Q: What does MACE-MPA-0 (machine-learned potential) give for Zr2Pt2TeS2Se5 [Pm, monoclinic] (remark: doubtful: it includes the strain energy of another functional's geometry)?
A: The energy of mixing from Zr2Pt2S3Se5 and Zr2Pt2Te3Se5 in the Pm structure is 74.11 meV/atom.

Task: estimate the MACE-MPA-0 (machine-learned potential) result for Zr2Pt2Te2SSe5 [Pm] (remark: doubtful: it includes the strain energy of another functional's geometry).
Answer: energy of mixing from Zr2Pt2S3Se5 and Zr2Pt2Te3Se5 in the Pm structure 27.45 meV/atom